crystal & case & functional & remark & thermodynamic transition level ε(+2/+1) relative to the 4H-SiC valence band maximum [eV] & thermodynamic transition level ε(+1/0) relative to the 4H-SiC valence band maximum [eV] & thermodynamic transition level ε(0/-2) relative to the 4H-SiC valence band maximum [eV] \\
\hline
vacant Si site near the interface of SiO2 on 4H-SiC(1-100) & 3.8 Å into the 4H-SiC from interface 2, at a site bonded to 4 C & TASK & one site in one model; the defect moves or rebonds away from this site; the same calculation in HSE06 missed its lab check & 0.96 & 1.72 & 1.59 \\